Simulation summary

crystal, space group, system, method, remark, result
FeNiB2, Pmn21, +2% biaxial strain in the (001) plane, GGA-PBEsol, doubtful, average DOS within approximately ±0.2 eV of the Fermi level 0.314 states/eV per atom; energy relative to the unstrained structure 9.552 meV per atom
GaB2N2As, P3m1, at 5 GPa, GGA-PBE, -, mean atomic volume 10.3 Å^3/atom
TiWO5, Pmc21, +1% biaxial strain in the (001) plane, GGA-PBE, -, first-shell W bond distance (max.) 1.945 Å; strain along the (001) plane normal -0.450 %
TiNbO4, P-4m2, -, HSE, -, calculated band gap 0.00 eV
Ga2AlN2As, P3m1, -, GGA-PBEsol, -, average DOS within approximately ±0.2 eV of the Fermi level 0.154 states/eV per atom
ordered Cd0.5Zn0.5S, P3m1, -1.5% biaxial strain in the (0001) plane, GGA-PBE, -, energy relative to the unstrained structure 3.498 meV per atom; ⟨σ∥⟩ (tension positive) -1.648 GPa
ordered Ti0.5Zr0.5C, P4/nmm, on the lattice of HfZrC2, GGA-PBE, doubtful, average DOS within approximately ±0.2 eV of the Fermi level 0.158 states/eV per atom
RuCoSn2, P21, -, GGA-PBE, -, magnetic moment per atom 0.26 Bohr magnetons per atom